Q: What does PBE give for NbIn3 (Fm-3m) (remark: doubtful: the cell and its end members may not have kept one structure)?
A: The mixing enthalpy (reference states: Nb and In, both in space group Im-3m) is 536.7 meV atom⁻¹.